Calculated properties

According to hybrid DFT (HSE06), C on O's site near the interface of amorphous Al2O3 on amorphous InGa3Zn2O8 (1.8 Å into the amorphous InGa3Zn2O8 from interface 1) (remark: one site in one model; one charge is only metastable; the glass itself may hold the carrier; includes a wider rearrangement of the stack; an unsure charge correction; this method missed its lab check) has an ε(+4/+2) − E_VBM, a-InGa3Zn2O8 of 2.87 eV.

According to hybrid DFT (HSE06), O interstitial near the amorphous HfO2/amorphous InGa3Zn2O8 interface (3.4 Å from interface 2 in a-HfO2, coordinated by 2 Hf and 1 O in the +2 charge state and by 3 Hf in the -2 charge state) (remark: one site in one model; a metastable level; the defect moves or rebonds away from this site; its depth differs with its charge; this method missed its lab check) has an ε(0/-1) − E_VBM, a-InGa3Zn2O8 of 1.75 eV, a depth of the (0/-1) defect level below the conduction band edge of amorphous InGa3Zn2O8 of 1.11 eV, an ε(0/-1) − E_VBM, a-HfO2 of 1.67 eV, a depth of the (0/-1) defect level below the conduction band edge of amorphous HfO2 of 3.89 eV, an ε(0/-2) − E_VBM, a-InGa3Zn2O8 of 1.50 eV and an ε(-1/-2) − E_VBM, a-InGa3Zn2O8 of 1.24 eV.